reaction Ti(N(CH3)2)2Cl2* → Ti(N(CH3)2)Cl2* + N(CH3)2* on Si-terminated C49-TiSi2(021) (axes a < c < b)
functional: harmonic transition-state theory on r²SCAN+rVV10//rev-vdW-DF2
remark: the same calculation in rev-vdW-DF2 missed its lab check on barriers
log10 k_fwd (s⁻¹) at 200 °C: 7.9
log10 k_fwd (s⁻¹) at 300 °C: 8.8
log10 k_fwd (s⁻¹) at 400 °C: 9.4
log10 of the reverse rate constant in s⁻¹ at 300 °C, per site at unit coverages: 5.0
log10 of the reaction probability per gas-surface collision at 300 °C: 0.0

2×1 dimer-reconstructed diamond(100) surface, one H per dimer atom, etch step (*C)2CH2 + H(g) → (*C)CH3 + *C• (H• breaking the C-C back bond; once the site has reacted with 1 H2), 1.01 nm² cell
functional: transition-state theory on rev-vdW-DF2//r²SCAN+rVV10
remark: r2SCAN+rVV10 missed its lab check on barriers; semilocal DFT tends to lower or remove radicals' barriers
log10 of the reaction rate per free site (s⁻¹) from the gas at 1 Torr and 25 °C: -16.1
log10 of the reaction rate per free site (s⁻¹) from the gas at 1 Torr and 250 °C: -7.1
log10 of the reaction rate per free site (s⁻¹) from the gas at 1 Torr and 600 °C: -2.3